Calculated properties

dissociation of adsorbed SiF<sub>2</sub>I into SiFI* and F* on Si-terminated Mo<sub>5</sub>Si<sub>3</sub>(110)
functional: harmonic transition-state theory on RPBE//rev-vdW-DF2
log10 of the forward rate constant in s⁻¹ (200 °C): 7.2
log10 of the forward rate constant in s⁻¹ (300 °C): 8.1
log10 of the forward rate constant in s⁻¹ (400 °C): 8.8
log10 of the backward rate constant in s⁻¹ (300 °C, per site at unit coverages): 7.4

4H-silicon carbide, Mn on the C site, 4H, C(k) site, charge state +1, 2 unpaired electrons, off-center Mn resembling an interstitial-vacancy pair, free-carrier scattering neglected, defect concentration 1×10²⁰ cm⁻³, directionally averaged
functional: r2SCAN + T-matrix and Boltzmann transport
remark: this method missed its lab check on dopants that give free carriers; the defect's scattering is probably a little low; leaves out scattering by the defect's spin or reorientation
reduction of the lattice thermal conductivity at 300 K: 62 %
added thermal resistivity at 300 K: 3.8 m K/kW

HfZrO<sub>4</sub> (No. 7), Rh atom occupying a Hf lattice site (Rh<sub>Hf</sub>), total magnetic moment 1 μB for q = -4 and 0 μB for q = -5, metastable configuration at q = -4
functional: DFT (r2SCAN)
remark: it has rearranged away from the named sites; one charge is never the lowest (negative U); such energies were too low in their lab check
vertical photoionization energy (electron release from charge -5): 1.83 eV

monolayer WS<sub>2</sub> capped with amorphous HfO<sub>2</sub>, Hf atom (bonded to 6 O at 2.00 to 2.43 Å and 1 Cl at 2.44 Å; bonded to the added Cl; 2.6 Å into the amorphous HfO2 from the interface) at an O dangling bond (backed by two Hf) with Cl in place of the O (charge 0; 1.0 Å into the amorphous HfO2 from the interface) in a stack
functional: HSE06 ΔSCF on HSE06+D3(BJ) geometries
remark: atoms' shifts narrowly missed their lab check; one small model of the interface; the frozen core made Hf's shifts 21% too large in test molecules
core-level Hf 4f binding-energy shift (relative to the mean line inside the amorphous HfO2 without the defect): -0.31 eV

Si (No. 227), Si-site Mo impurity at the 90-degree Shockley partial dislocation, Burgers vector 1/6⟨112⟩, line along ⟨110⟩, glide plane (111), core structure: glide set, with the double-period reconstruction, one defect per 15.4 Å of line
functional: DFT (r2SCAN)
distance from Mo to its nearest atom (in the bulk, charge 0): 2.45 Å
Löwdin charge of Mo (in the bulk, charge 0): 0.42 e
Hirshfeld moment of Mo (in the bulk, charge 0): 1.62 μB
relaxation volume (in the bulk, charge 0): 5.9 Å³

clean Si<sub>0.25</sub>Ge<sub>0.75</sub>(001)-2×1, band of the scissor of AsH2 bonded to Si (one mode per cell) at the reacting site after the step AsH3(g) → AsH2* + H* (at the two atoms of one dimer (bare Si and bare Si)), in-plane cell area of 2.5 nm²
functional: DFT-PBEsol
remark: not checked against measurements; the product may have lower forms
infrared intensity (per cell, field normal to the surface): 0.5 km/mol

PtAl<sub>2</sub> (No. 225), randomly distributed Al_Pt substitutional defects, c = 5.8/100 per lattice site, or 17% relative to Pt sites only, static ions, directional average
functional: PBEsol + Kubo-Greenwood
remark: spin-orbit coupling, which is left out, would probably raise it
residual resistivity: 16.1 μΩ cm
residual resistivity per defect concentration: 2.8 μΩ cm per % of sites

the gas-phase ligand exchange HfF4 + SiH2I2 → HfF3I + SiH2FI
functional: ωB97X-D3(BJ)
Hf-I distance (new bond in the first product): 2.67 Å
Hf-I Mayer bond order (new bond in the first product): 1.11
Hirshfeld charge on the Hf in the first product: 0.89 e
Si-F distance (new bond in the second product): 1.60 Å
Si-F Mayer bond order (new bond in the second product): 1.11
Hirshfeld charge on the Si in the second product: 0.39 e

periclase (MgO), Nb atom occupying a Mg lattice site (Nb<sub>Mg</sub>), charge 0, spin 3/2, about Oh symmetry, nucleus: Nb with 6 O at 2.21 Å, part of the defect and with the most spin
functional: PBEsol on HSE06 geometries
remark: not checked against measurements
quadrupole coupling eQVzz/h of ⁹³Nb: 0.00 MHz

o-HfO<sub>2</sub> (No. 29), Ta–Sr defect pair (Ta<sub>Hf</sub>–Sr<sub>Hf</sub>), charge 0, spin 1/2, about C1 symmetry, nucleus: O with 3 Hf at 2.03 to 2.14 Å, 4.55 Å from the atom with the most spin
functional: r2SCAN on HSE06 geometries
remark: this charge is never the stable one; the electron may be partly the host's own
quadrupole coupling eQVzz/h of ¹⁷O: 1.43 MHz
net spin on the atom (in its Voronoi cell): 0.023 electrons

amorphous In-Ga-Zn oxide (In:Ga:Zn = 3:2:1), O atom (neighbours Zn at 2.02 Å (which has 4 O), Zn at 2.08 Å (4 O), In at 2.13 Å (5 O), In at 2.44 Å (6 O), In at 2.45 Å (5 O); 2.45 Å from the defect) at interstitial H (charge -1; as H on metal; nearest metals In at 1.9 Å, In at 1.9 Å, Zn at 2.3 Å, In at 2.7 Å and Ga at 3.3 Å)
functional: LAK on r2SCAN geometries
remark: such values missed their lab check; a learned potential made the glass; usually not the lowest form at this charge
quadrupole coupling C_Q of ¹⁷O: -1.23 MHz
field-gradient asymmetry η: 0.36

IrAl (No. 221), vanadium on an iridium site at an antiphase domain boundary lying on (110), shift vector 1/2[1-11], laterally offset from the ideal fault structure
functional: DFT (r2SCAN)
Bader charge of V (on the site nearest the fault plane): 0.61 e
distance from V to its nearest atom (on the site nearest the fault plane): 2.614 Å
Bader charge of V (far from the fault): 0.47 e
distance from V to its nearest atom (far from the fault): 2.611 Å
relaxation volume (far from the fault): 1.4 Å³

amorphous oxide of Ga and Zn in the atomic ratio 1:5, Zn atom (bonded to 4 O; 2.44 Å from the defect) (the lower in coupling of 2 such) at interstitial H (charge +1; as a hydroxyl; nearest metals Zn at 2.4 Å, Zn at 2.4 Å, Zn at 2.5 Å, Zn at 2.6 Å and Zn at 2.8 Å)
functional: DFT (r2SCAN)
remark: such values missed their lab check; a learned potential made the glass; includes a lasting rearrangement of the glass
quadrupole coupling C_Q of ⁶⁷Zn: 16.7 MHz
field-gradient asymmetry η: 0.72

AlAs (F-43m) with 6.25% of the As atoms replaced by O (1.4×10²¹ cm⁻³), regular array of uncharged dopant atoms, r2SCAN-optimized cell of the undoped host, site point group 3m, spin-orbit effects omitted
functional: LAK on r2SCAN geometries
remark: not checked against measurements
computed mean energy of the majority-spin impurity band in the gap (above the valence band edge): 1.05 eV
computed bottom of the majority-spin impurity band in the gap (above the valence band edge): 0.73 eV
computed top of the majority-spin impurity band in the gap (above the valence band edge): 1.12 eV
filling of the majority-spin impurity band in the gap: 100 %
share on O of the majority-spin impurity band in the gap: 13 %
share on O's neighbors of the majority-spin impurity band in the gap: 37 %

TaSi<sub>2</sub> (No. 180), free-standing (10-10) nanofilm (thickness 1.2 nm), 17-layer slab, Si-terminated on both sides, outermost Si–Si interlayer spacing 0.66 Å before relaxation
functional: RPBE on rescaled r2SCAN geometries
remark: this method missed its lab check on elements' work functions
work function: 4.39 eV

β-Si<sub>3</sub>N<sub>4</sub>, vacancy–Hf defect pair (V<sub>N</sub>–Hf<sub>Si</sub>), net charge +3, on the nitrogen lattice site with 3 N–Si bonds of 1.73 Å
functional: DFT (r2SCAN)
remark: the vacancy's electrons may be shared out unevenly
Bader charge of N (one atom 2.3 Å from the defect's centre): -2.07 e
Bader charge of N (mean over 2 atoms 2.4 Å from the defect's centre): -2.04 e
Bader charge of N (mean over 3 atoms 2.7 Å from the defect's centre): -2.29 e
Bader charge of Si (one atom 3.0 Å from the defect's centre): 2.92 e
Bader charge of Si (one atom 3.1 Å from the defect's centre, the lower in value of 2 sorts there): 2.92 e
Bader charge of Si (mean over 2 atoms 3.1 Å from the defect's centre, the higher in value of 2 sorts there): 3.08 e

regular Si-Si bond with added F near the interface of SiO<sub>2</sub> on relaxed Si<sub>0.5</sub>Ge<sub>0.5</sub>(001), d<sub>int</sub> = 0.7 Å (in Si<sub>0.5</sub>Ge<sub>0.5</sub>, from interface #2)
functional: hybrid DFT (HSE06)
remark: one site in one model; the passivant doesn't stay bonded at the defect; not checked against measurements
passivation reaction energy (negative if exothermic) exchanging atoms with F2 molecules (Fermi level at mid-gap of Si0.5Ge0.5): -2.86 eV
passivation reaction energy (negative if exothermic) from HF, releasing 1/2 H2 (Fermi level at mid-gap of Si0.5Ge0.5): 0.04 eV

AlH(CH3)2 adsorbed on Al/Co-terminated CoAl(110) precovered with 6.6 CH3 per nm², 0.91 nm² cell
functional: optB88-vdW//rev-vdW-DF2
remark: the same calculation in rev-vdW-DF2 missed its lab check on clean surfaces; the layer rearranges into a higher form than its reference, and a lower one may exist
adsorption energy (negative if bound): -1.72 eV

a-SiO<sub>2</sub> capped with 2.1 trimethylsiloxy and 2.1 OH groups per nm², C atom (in C11H20O2; bonded to 4 C; one of 2 alike) of reacted 2,2,6,6-tetramethyl-3,5-heptanedione (enol) (turned into C12H23O2 (with CH3 from the slab, on Si)), 0.69 nm⁻² coverage
functional: r2SCAN ΔSCF on r2SCAN+rVV10 geometries
remark: its lab check passed, but had no case like this; one small patch, and a learned potential made the glass; the surface is metastable, as it has a lower form; other products may be lower
core-level C 1s binding energy (from the vacuum level of the adsorbate-free surface, calibrated to one measured line): 289.54 eV

uncovered, distorted (100) face of TaN in its cubic phase, N atom (in C2H6N; bonded to 2 C, and to Ta of the surface) of reacted Sn(NMe2)4 (split into C6H18N3Sn (on Ta) and C2H6N (on Ta)), 0.65 nm⁻² coverage
functional: r2SCAN ΔSCF on r2SCAN+rVV10 geometries
remark: its lab check passed, but had no case like this; the thin slab distorts; the surface is metastable, as it has a lower form; the slab is probably too thin, so it may be 0.4 eV off; other products may be lower
core-level N 1s binding energy (from the Fermi level, calibrated to one measured line): 398.27 eV
core-level N 1s binding-energy shift (relative to the substrate's own line): -0.15 eV
initial-state part of the N 1s shift (relative to the substrate's own line): -1.15 eV
final-state (screening) part of the N 1s shift (relative to the substrate's own line): 1.00 eV

adsorbate-free Pt (111) facet, C atom (bonded to O and Mo, and to Pt of the surface; one of 3 alike) of intact adsorbed Mo(CO)6, 0.94 nm⁻² coverage
functional: RPBE ΔSCF on r2SCAN+rVV10 geometries
remark: not checked against measurements; at best metastable, as a reacted form is lower
core-level C 1s binding-energy shift (relative to C bonded to O and Mo in gaseous hexacarbonylmolybdenum, after adding the adsorbate-free surface's work function): -1.69 eV

pseudomorphic Al0.25Ga0.75N on GaN(0001), N atom (bonded to 4 Ga at 1.93 to 1.97 Å; 3.2 Å from the defect's centre; 6.2 Å into the GaN from the interface at the N face (000-1) of GaN) at an N vacancy (charge +1; 6.2 Å into the GaN from the interface at the N face (000-1) of GaN) in a stack
functional: hybrid DFT (HSE06)
remark: one small model of the interface; the alloy is an ordered stand-in
intrinsic-atomic-orbital (IAO) charge of N (ground state): -0.84 e

RuAl(110) (clean surface), N atom (bonded to 2 C and Zr, and to Al of the surface) of intact adsorbed ZrCp(NMe2)3, 1.00 nm⁻² coverage
functional: PBEsol ΔSCF on r2SCAN+rVV10 geometries
remark: not checked against measurements
core-level N 1s binding-energy shift (relative to N bonded to 2 C and Zr in gaseous ZrCp(NMe2)3, a mean over 3 such atoms, after adding the adsorbate-free surface's work function): 0.37 eV

reaction Co(EtCp)2* → Co(EtCp)* + (EtCp)* on Si-terminated CoSi2(111) precovered with 4.7 I per nm², in-plane cell area 1.49 nm²
functional: rev-vdW-DF2
remark: DFT didn't follow the whole path
Co-C distance in the transition state (breaking bond): 2.98 Å
magnitude of the transition state's imaginary frequency (rigid slab): 59 cm-1
net Bader charge on the adsorbate in the transition state: -0.32 e
zero-point correction to the forward barrier: -0.15 eV

amorphous oxide of In and Zn in the atomic ratio 1:5, O atom (neighbours Zn at 1.92 Å (which has 4 O), Zn at 1.99 Å (5 O), Zn at 2.09 Å (5 O), Zn at 2.12 Å (5 O)), quenched sample no. 1, free of defects, convolved with a 1 eV broadening function, energies calibrated on the observed peak of ZnO
functional: r2SCAN with half a core hole
remark: such values missed their lab check; a learned potential made the glass
onset of the O K-edge absorption (where the cross-section reaches 0.25 Mb): 532.22 eV
centroid of the O K-edge absorption (over 528 to 548 eV): 538.58 eV
peak energy of the O K-edge absorption (1st of 3 peaks): 534.3 eV
peak energy of the O K-edge absorption (2nd of 3 peaks): 536.1 eV
peak energy of the O K-edge absorption (3rd of 3 peaks): 543.1 eV

ZnO(0001) (wurtzite, hydroxylated, 5.6 bridging OH/nm²), Ga atom (in Cl2Ga; bonded to 2 Cl, and to 2 O of the surface) of the adsorbed product of the step O-H* + GaCl3 → O-GaCl2* + HCl, 0.92 nm⁻² coverage
functional: r2SCAN on r2SCAN+rVV10 geometries
remark: the slab has an unscreened polarization field; the product may have lower forms
Bader charge of Ga (ground state): 1.74 e
Bader charge of Ga (with the core hole, counting its charge): 2.06 e
adsorbate's gain of Bader electrons with the core hole (which overstates the charge transfer): 0.38

ZnO (space group P6_3mc) doped with 5.9×10²⁰ cm⁻³ of Y replacing 1.39% of the Zn atoms, periodically doped with neutral impurities, r2SCAN cell parameters from before doping, excluding SOC
functional: DFT (r2SCAN)
remark: not checked against measurements
number of free electrons per dopant: 1

freestanding (001)-oriented monoclinic Hf<sub>0.5</sub>Zr<sub>0.5</sub>O<sub>2</sub> (P21/c) thin film with a thickness of 6 cation layers, Hf–Zr plane-alternated film, 2×1 periodicity, bare, 2 Gd_Hf and 1 V_O per cell of area 53 Å², dopants in the second cation layer on the lower-vacuum-level side of the undoped film
functional: one-shot HSE06 on r2SCAN+rVV10 orbitals and geometries
remark: the same calculation in r2SCAN+rVV10 missed its lab check; includes a lasting rearrangement of the host
segregation energy from the film's middle (negative if favorable): 0.006 eV per Gd

a Ga dangling bond (backed by three N) with added Br near the interface of Si3N4 on the polar faces of GaN, 0.6 Å into the GaN from interface 1, the Ga face, (0001), of GaN against Si3N4
functional: hybrid DFT (HSE06)
remark: one site in one model; the site was built around H, so may be tight; a lower structure may be missing; the passivant also bonds to other atoms; not checked against measurements
binding energy (positive if bound) relative to a free Br atom (charge 0 before and after): 2.04 eV
binding energy (positive if bound) relative to a free Br atom (Fermi level at mid-gap of GaN): 1.00 eV

H_i in a-In-Hf-Zn-O (In:Hf:Zn = 3:1:2), averaged over sites
functional: hybrid DFT (HSE06)
remark: a learned potential made the glass; not checked against measurements; the RPA puts such levels lower in energy; some of its traps are shallow in r2SCAN, and may ionise in a larger cell
transition level below conduction band (+1/-1): -0.43 eV
transition level below conduction band (+1/-1, after any downhill hop at each charge): -0.43 eV

a-In–Ga–Zn–O with cation ratio In:Ga:Zn = 1:3:6, O atom (bonded to 1 In, 1 Ga and 2 Zn; to 1 Ga and 2 Zn without the defect; 3.55 Å from the defect) at interstitial H (charge -1; as a hydroxyl; nearest metals Zn at 2.5 Å, Ga at 2.5 Å, Zn at 2.5 Å, Ga at 2.7 Å and Zn at 3.0 Å)
functional: DFT (r2SCAN)
remark: not checked against measurements; a learned potential made the glass; metals trap two of the electrons, and in HSE06 such forms are almost never as stable as charge +1; includes a lasting rearrangement of the glass; without the cell's charged background, about 0.2 eV higher per unit of positive charge; with the core hole its sign may differ
initial-state O 1s binding-energy shift (relative to its element's mean in the defect-free film): -0.04 eV
initial-state O 1s binding-energy shift (relative to the same atom without the defect): 0.21 eV

Al substituting for Cu at the Σ5 (310)[001] symmetric tilt grain boundary in fcc Cu, one Al atom per 0.20 nm² of boundary, pulled along its normal at 0 K with the lateral lattice held, 40-site bicrystal 3.6 Å across at its narrowest with boundaries 12 Å apart
functional: DFT (r2SCAN)
remark: not checked against measurements; usually a few % past an instability
ideal tensile strength (the highest normal stress): 19.2 GPa